{"formula": "NaLaRhH₅", "sg": "P4/nmm", "xc": "HSE06 hybrid DFT", "calculated Eg (direct) [eV]": 0.84, "calculated band gap including spin-orbit coupling [eV]": 0.70}
{"formula": "Rb₃TlCe₂Se₆", "sg": "C2/m", "xc": "HSE06 hybrid DFT", "calculated Eg (direct) [eV]": 1.20, "calculated band gap including spin-orbit coupling [eV]": 1.06, "calculated lowest direct energy gap with spin–orbit effects [eV]": 1.06}
{"formula": "NbCrB₂", "sg": "Amm2", "xc": "r2SCAN meta-GGA", "mean atomic volume [Å3/atom]": 9.9}
{"formula": "Ti₄GeAsN₂", "sg": "P-6m2", "xc": "r2SCAN meta-GGA", "As quadrupolar coupling magnitude [MHz]": 67.1, "max. NQR freq. (As) [MHz]": 33.5, "principal component of the electric field gradient at the nitrogen site [×10²¹ V/m²]": -0.15, "η of the EFG at N": 0.00, "N quadrupolar coupling magnitude [MHz]": 0.073, "max. NQR freq. (N) [MHz]": 0.054}
{"formula": "Cs₃Cd₂SnCl₉", "sg": "P-3m1", "xc": "r2SCAN+rVV10 shifted to the HSE06 gap", "calculated optical absorption onset relative to Eg [eV]": 1.09, "direct-transition absorption onset at α = 10 × 10⁴ cm⁻¹ [eV]": 3.41, "589 nm absorption coefficient due to k-conserving transitions [per μm]": 0.00, "ideal solar cell efficiency η (thickness L = 0.5 μm, direct absorption) [%]": 1.1}
{"formula": "MnAuSn", "sg": "F-43m", "xc": "r2SCAN meta-GGA", "formation energy [eV atom⁻¹]": -0.26}
{"formula": "BaCuV₂O₇", "sg": "Pnma", "xc": "r2SCAN+U", "formation energy [eV atom⁻¹]": -2.38}
{"formula": "Tb₆RhBr₁₀", "sg": "P-1", "xc": "r2SCAN+rVV10", "average Bader volume per Tb atom [Å3]": 18.0, "average Bader volume per Rh atom [Å3]": 33.7, "average Bader volume per Br atom [Å3]": 37.8}